DFT results

Sn<sub>2</sub>PbTeO<sub>4</sub>Br<sub>2</sub> (Amm2, orthorhombic) / MACE-MPA-0 (machine-learned potential) (remark: doubtful: the cell and its end members may not have kept one structure) / mixing energy relative to Pb<sub>3</sub>TeO<sub>4</sub>Br<sub>2</sub> and Sn<sub>3</sub>TeO<sub>4</sub>Br<sub>2</sub> in the Amm2 structure: 7.113 meV per atom